Calculated properties

triclinic Mg₃V₄(PO₄)₆ (space group P1̄, no. 2) | r²SCAN+U | rigidity modulus: 69.4 GPa | tensile modulus: 177 GPa | negative ratio of transverse to axial strain: 0.27 | mass per unit volume: 3.45 g/cm3 | bulk modulus (K): 129 GPa | universal anisotropy: 0.46